DFT results

bare Ru(0001), reaction Ru(tmm)(CO)3 → C7H5O3Ru* + H* (by C-H scission; Ru(tmm)(CO)3 = tricarbonyl(trimethylenemethane)ruthenium) at a full inhibitor layer of methanethiol (bound by MeSH → CH3S* + ½ H2; 6.3 per nm²), 1.57 nm² cell
functional: r2SCAN+rVV10
remark: an unconfirmed saddle; the inhibitors move aside, over an unknown barrier
net Bader charge of the reacting Ru atom at the TS: 0.26 e
net Bader charge of the reacting C atom at the TS: -0.31 e
net Bader charge of the reacting H atom at the TS: -0.06 e